First-principles data

Crystal & Case & Functional & Al–Cl distance (bond formed in the reaction) [Å] & Aluminum-chlorine bond order from Mayer analysis for the bond that the reaction forms \\
\hline
post-reaction complex for the gas-phase ligand metathesis CoCl2 + Al(CH3)3 → Co(CH3)Cl + Al(CH3)2Cl & quartet electronic state & ωB97X-D3(BJ) & 2.30 & 0.60 \\
transition state of the gas-phase ligand exchange TaCl5 + Al(N(CH3)2)3 → Ta(N(CH3)2)Cl4 + Al(N(CH3)2)2Cl & step 2 of the 2-step singlet mechanism & ωB97X-D3(BJ) & 2.33 & 0.59 \\
post-reaction complex for the gas-phase ligand metathesis MoCl5 + AlH3 → MoHCl4 + AlH2Cl & spin doublet & ωB97X-V & 2.09 & 1.19 \\
an intermediate of the gas-phase ligand exchange Ni(tmeda)Cl2 + AlH(CH3)2 → NiH(tmeda)Cl + Al(CH3)2Cl & triplet, with both the old and the new bonds; tmeda: tetramethylethylenediamine & ωB97X-D3(BJ) & 2.22 & 0.77 \\